Simulation summary

[PET-OMat-S (machine-learned potential)] Pd₄Cu₅Sn₃ in P3m1, trigonal: formation energy per atom = -0.25 eV/atom
[BLYP] SnSiO4 in P2: formation energy per atom = -1.88 eV/atom
[SevenNet-0 (machine-learned potential)] InAg₃O₂ in R3̄m, rhombohedral: formation energy per atom = -0.25 eV/atom
[revPBE] magnesium tin nitride in P3m1, trigonal: formation energy per atom = -0.21 eV/atom
[WC] TaTi2C2Si in P-6m2 (remark: doubtful: it includes the strain energy of another functional's geometry): formation energy per atom = -0.82 eV/atom
[PBE+U] Mn₄ZnAlO₈ in F4̄3m, cubic: formation energy per atom = -2.15 eV/atom
[r²SCAN] YScInN3 in Cmmm (remark: doubtful: it includes the strain energy of another functional's geometry): formation energy per atom = -1.33 eV/atom
[PBEsol] BaAlS₂F in P4/mmm, tetragonal: formation energy per atom = -2.08 eV/atom
[PBEsol] CsRbAgInCl₆ in F4̄3m, cubic: formation energy per atom = -1.43 eV/atom
[PET-OMAD-S (machine-learned potential)] Ta2CN in Pmmm, Pmmm order: formation energy per atom = -0.91 eV/atom
[PBEsol] NaLaFeTaO₆ in F4̄3m, cubic (remark: doubtful): formation energy per atom = -2.50 eV/atom
[r²SCAN+rVV10] Ge7Si5 in Cm (remark: doubtful: it includes the strain energy of another functional's geometry): formation energy per atom = 0.01 eV/atom
[PBE] In₂AlAs₂Sb in I4̄m2, tetragonal: formation energy per atom = -0.23 eV/atom
[PBE] BaSrAs in I4/mmm, tetragonal: formation energy per atom = -0.80 eV/atom
[PW91] Li₃Ag in I4/mmm, tetragonal: formation energy per atom = -0.18 eV/atom
[LDA] ZrTiMo₄N₆ in P3̄m1, trigonal (remark: doubtful: it includes the strain energy of another functional's geometry): formation energy per atom = -1.38 eV/atom